{"formula": "bare monoclinic HfO2(-111)", "case": "Cl atom (bonded to Hf of the surface) of the adsorbed product of the step HfCl4 → HfCl3* + Cl*, coverage 0.76 per nm²", "xc": "r2SCAN+rVV10", "remark": "the product may have lower forms", "interatomic distance of the Cl-Hf bond (adsorbate to substrate) [Å]": 2.42, "vertical distance above the highest heavy atom of the adsorbate-free surface [Å]": 1.6}
{"formula": "gas-phase DI process e⁻ + Rh(O2CH) → Rh + O2CH⁺ + 2e⁻ accompanied by isomerization of the fragment ion", "xc": "PBE0-D3(BJ)//ωB97X-D3(BJ)", "remark": "not checked against measurements; a ground state's spin is unsure; an atom's spin-orbit lowering may be too small", "thermochemical threshold E_th(0 K) [eV]": 11.17}
{"formula": "GaH(NiPr2) + H⁻ channel of DEA to gaseous GaH2(NiPr2)", "xc": "r2SCAN-D4//ωB97X-D3(BJ)", "remark": "not checked against measurements", "thermochemical threshold E_th(0 K) [eV]": 2.66}
{"formula": "pristine Cu(100)", "case": "C atom (in C2H6N; bonded to 3 H and N; one of 2 alike) of the adsorbed product of the step SiMe3(NMe2) → SiMe3* + NMe2*, at a coverage of 0.99/nm²", "xc": "r2SCAN on r2SCAN+rVV10 geometries", "remark": "the product may have lower forms", "ground-state partial charge on C from Bader analysis [e]": 0.36, "atoms-in-molecules (AIM) charge on C with the core vacancy present and its charge counted [e]": -0.76, "increase in the adsorbate's Bader electron population with the core hole (an overestimate of the charge transfer)": 0.54}
{"formula": "HCHO on partially silylated alpha-cristobalite SiO2(101) with 2.4 OSiMe3 and 2.4 OH per nm²", "case": "coverage 0.61 × 10¹⁴ cm⁻², molecular state", "xc": "r2SCAN+rVV10", "remark": "distant slab atoms move, so it may depend on the cell's size; one of several forms of this termination; at best metastable, as a reacted form is lower in r2SCAN+rVV10", "surface distortion energy [eV]": 0.19, "adsorbate contribution to the deformation energy [eV]": 0.01, "interaction energy (E_int) of the distorted fragments, adsorbate and surface [eV]": -0.80, "ΔE_c,nl on adsorption (nonlocal dispersion term) [eV]": -0.21, "zero-point vibrational energy difference upon adsorption [eV]": 0.08, "highest normal-mode wavenumber of the adsorbate in the harmonic approximation [cm-1]": 3036}
{"formula": "Al(N(CH3)2)2Cl adsorbed on Al-terminated θ-CuAl2(001)", "xc": "r2SCAN+rVV10//rev-vdW-DF2", "remark": "the same calculation in rev-vdW-DF2 missed its lab check on binding energies", "ΔG of adsorption at 200 °C and a pressure of 10 Pa, harmonic adsorbate model [eV]": -1.45, "ΔG of adsorption at 300 °C and a pressure of 10 Pa, harmonic adsorbate model [eV]": -1.13, "ΔG of adsorption at 400 °C and a pressure of 10 Pa, harmonic adsorbate model [eV]": -0.81}
{"formula": "HCl adsorbed on Ir(111)-(2×2)-O with 0.25 ML O in fcc hollows", "case": "coverage 0.98 per nm², reacted: split into Cl (on Ir) and H (on Ir), 1 Cl-H bond opened", "xc": "vdW-DF2", "remark": "not checked against measurements; other products may be lower", "reactive adsorption energy E_ads vs. gas-phase adsorbate (more negative = stronger binding) [eV]": -0.89}
{"formula": "an isolated pair of neutral Y and Sb atoms", "case": "lowest electronic state found, relative to the separate atoms", "xc": "scalar-relativistic Hartree-Fock", "remark": "not checked against measurements", "V(r = 1.3 Å) [eV]": 81.03, "V(r = 1.4 Å) [eV]": 56.43, "V(r = 1.5 Å) [eV]": 39.49, "V(r = 1.6 Å) [eV]": 27.87, "V(r = 1.8 Å) [eV]": 13.63, "V(r = 2 Å) [eV]": 6.210}
{"formula": "gas-phase protonolysis TS for IrF6 + N2H4 → Ir(NH2NH)F5 + HF", "case": "quartet path", "xc": "ωB97X-D3(BJ)", "breaking Ir–F bond length [Å]": 2.53, "Mayer bond order of the breaking Ir–F bond": 0.19, "breaking H–N bond length [Å]": 1.59, "Mayer bond order of the breaking H–N bond": 0.12, "Ir···N separation in the nascent bond [Å]": 2.67, "Mayer bond order (MBO) of the Ir–N bond being formed": 0.21}
{"formula": "the reaction SiI2N(CH3)2* → N(CH3)2* + SiI2* on Si-terminated tetragonal WSi2(112)", "xc": "optB88-vdW//rev-vdW-DF2", "remark": "the same calculation in rev-vdW-DF2 missed its lab check", "E_a from the adsorbed reactant [eV]": 0.12}
{"formula": "V–Ba pair (neutral atoms, isolated)", "case": "lowest electronic state found, relative to the separated-atom limit", "xc": "scalar-relativistic r2SCAN", "remark": "not checked against measurements; r2SCAN's free V atom has a configuration that isn't the lowest in CCSD(T)", "V(r = 1 Å) [eV]": 165.9, "V(r = 1.1 Å) [eV]": 107.4, "V(r = 1.2 Å) [eV]": 71.33, "V(r = 1.3 Å) [eV]": 47.25, "V(r = 1.4 Å) [eV]": 31.02, "V(r = 1.5 Å) [eV]": 20.23}
{"formula": "bare Mo(110)", "case": "reaction C4H4N* + H2 → pyrrole + H* at a full inhibitor layer of pyrrole (bound by pyrrole → C4H4N* + ½ H2; 4.6 per nm²), 1.54 nm² cell", "xc": "r2SCAN+rVV10", "remark": "this method missed its lab check on layers' densities and losses; a higher saddle may lie on the way", "activation energy from the adsorbed state [eV]": 0.68, "transition-state energy relative to the separated reactants [eV]": 0.60, "largest barrier from any local minimum along the path [eV]": 1.44}
{"formula": "tetragonal (P42/nmc) ZrO2 with N on 3.12% of the anion sites and compensating vacancies on 1.56% of the O sites", "case": "clamped to the polar phase's (001) plane at +2% biaxial strain, in its own lowest orientation, Zr32O61N2 cell", "xc": "r²SCAN", "remark": "not checked against measurements; the tetragonal cell is distorted, and is tetragonal only on average", "shortest lattice parameter of the pseudocubic cell [Å]": 5.165, "intermediate pseudocubic lattice parameter [Å]": 5.176, "longest edge of the pseudocubic cell [Å]": 5.387}
{"formula": "product complex of the gas-phase ligand exchange Ir(acac)(CO)2 + BCl3 → IrCl(CO)2 + BCl2OC(CH3)(CHC(CH3)(O))", "case": "singlet; acac: acetylacetonate", "xc": "ωB97X-D3(BJ)", "B–O separation for the bond created by the reaction [Å]": 1.46, "Mayer bond order (MBO) of the B–O bond created during the reaction": 2.01}
{"formula": "CoIn3", "sg": "#136", "case": "cell and coordinates from the r²SCAN meta-GGA", "xc": "GGA-PBEsol", "resistivity–mean free path product for transport along a, constant-λ approximation [×10⁻¹⁶ Ω m²]": 45.2, "ρλ along the c axis at constant λ [×10⁻¹⁶ Ω m²]": 35.0, "resistivity × mean free path (constant MFP, based on direction-averaged conductivity) [×10⁻¹⁶ Ω m²]": 41.2}
{"formula": "gaseous tris(dimethylamido)(methyl)tin (SnMe(NMe2)3)", "case": "C atom (bonded to 3 H and Sn), isolated molecule", "xc": "r2SCAN+rVV10", "length of the C–H bond [Å]": 1.09, "length of the C–Sn bond [Å]": 2.14}